DFT results

ωB97M-V//ωB97X-D3(BJ) run on gaseous Mo(NH2)3⁻, anion of: triamidomolybdenum finished: ground-state spin multiplicity = 3
ωB97M-V//ωB97X-D3(BJ) run on gaseous HfMe(NMe2)2⁺, cation of: bis(dimethylamido)(methyl)hafnium finished: ground-state spin multiplicity = 1
ωB97M-V//PBE0-D3(BJ) run on gaseous IrCp(CO)(NH3) finished: ground-state spin multiplicity = 1
ωB97M-V//ωB97X-D3(BJ) run on gaseous CoHF2, name: difluorohydridocobalt finished: ground-state spin multiplicity = 3
ωB97M-V//ωB97X-D3(BJ) run on gaseous Co(OSi(NH2)3)(CO)2 (remark: a ground state's spin is unsure) finished: ground-state spin multiplicity = 3
ωB97M-V//PBE0-D3(BJ) run on gaseous Cu(allyl)2 finished: ground-state spin multiplicity = 2
ωB97M-V//ωB97X-D3(BJ) run on gaseous Mo(NtBu)2(NH2)⁺, cation of: amidobis(tert-butylimido)molybdenum finished: ground-state spin multiplicity = 1
ωB97M-V//ωB97X-D3(BJ) run on gaseous MoO2Me⁺, cation of: methyldioxomolybdenum finished: ground-state spin multiplicity = 1
ωB97M-V//ωB97X-D3(BJ) run on gaseous IrF(CO)3, name: tricarbonylfluoroiridium finished: ground-state spin multiplicity = 1
ωB97M-V//ωB97X-D3(BJ) run on gaseous Mo(EtCp)(CO)2⁺, rearranged, cation of: dicarbonyl(ethylcyclopentadienyl)molybdenum (remark: a ground state's spin is unsure) finished: ground-state spin multiplicity = 1
ωB97M-V//ωB97X-D3(BJ) run on gaseous Mo(CO)2(PMe3)⁻, anion of: dicarbonyl(trimethylphosphine)molybdenum finished: ground-state spin multiplicity = 2
ωB97M-V//ωB97X-D3(BJ) run on gaseous HfMe(OMe)⁻, anion of: methoxo(methyl)hafnium finished: ground-state spin multiplicity = 2
ωB97M-V//PBE0-D3(BJ) run on gaseous Mn(guan)2, guan: N,N'-diisopropyl-2-dimethylamidoguanidinato finished: ground-state spin multiplicity = 6
ωB97M-V//ωB97X-D3(BJ) run on gaseous W(CO)4(N2)⁺, cation of: tetracarbonyl(dinitrogen)tungsten finished: ground-state spin multiplicity = 2
ωB97M-V//PBE0-D3(BJ) run on gaseous Mo(OEt)5 finished: ground-state spin multiplicity = 2
ωB97M-V//ωB97X-D3(BJ) run on gaseous ZrCl(OMe), name: chloro(methoxo)zirconium (remark: a ground state's spin is unsure) finished: ground-state spin multiplicity = 3
ωB97M-V//ωB97X-D3(BJ) run on gaseous Re(OH)4⁻, anion of: tetrahydroxorhenium (remark: a ground state's spin is unsure) finished: ground-state spin multiplicity = 3
ωB97M-V//PBE0-D3(BJ) run on gaseous SnCl (remark: spin-orbit coupling is treated only roughly) finished: ground-state spin multiplicity = 2
ωB97M-V//ωB97X-D3(BJ) run on gaseous Ga(MeCp)Me⁺, cation of: methyl(methylcyclopentadienyl)gallium finished: ground-state spin multiplicity = 1
ωB97M-V//ωB97X-D3(BJ) run on gaseous P(CF3), name: (trifluoromethyl)phosphorus finished: ground-state spin multiplicity = 3
ωB97M-V//ωB97X-D3(BJ) run on gaseous FeCp(OH)⁺, cation of: (cyclopentadienyl)(hydroxo)iron (remark: a ground state's spin is unsure; spin-contaminated) finished: ground-state spin multiplicity = 4
ωB97M-V//PBE0-D3(BJ) run on gaseous VMe4 finished: ground-state spin multiplicity = 2
ωB97M-V//PBE0-D3(BJ) run on gaseous WF4 finished: ground-state spin multiplicity = 1
ωB97M-V//ωB97X-D3(BJ) run on gaseous ZrF(NMe2)2⁺, cation of: bis(dimethylamido)fluorozirconium finished: ground-state spin multiplicity = 1